Calculated properties

HSEsol run on TiAl31Bi16Sb16 in C2 finished: average volume per atom = 30.0 Å^3/atom
r2SCAN+rVV10, by a search for non-collinear orders run on Li3Ni4SbO8 in C2/m finished: net magnetisation with non-collinear spins allowed = 0.00 μB per formula unit